With r²SCAN+rVV10, we obtain for a rhenium atom occupying a cadmium lattice site in cubic Mg₃CdTe₄ (magnesium cadmium telluride) (space group P-43m) (an ordered alloy) (remark: the spin is unsure; this charge state isn't settled) a local magnetic moment on the Re atom in charge state +3, within its PAW sphere of 1.43 μ_B and a local magnetic moment on the Re atom in charge state -1, within its PAW sphere of 2.89 μ_B.